Computed values

- SrAg2Te2 [No. 15]: r²SCAN+rVV10 electron effective mass at 11° from [101] 0.25 m_e, electron mass 25° off the a-axis 0.48 m_e, effective mass of electrons along the crystallographic b axis 0.66 m_e
- ordered Sr0.5Ca0.5YSe2 [No. 10]: r²SCAN+rVV10 interband part of Im ε(ω) at a photon energy of 0.5 eV 0.67, interband part of Im ε(ω) at a photon energy of 0.75 eV 0.48, interband part of Im ε(ω) at a photon energy of 1 eV 8.1, interband part of Im ε(ω) at a photon energy of 1.25 eV 3.8, interband part of Im ε(ω) at a photon energy of 1.5 eV 1.9, interband part of Im ε(ω) at a photon energy of 2 eV 1.1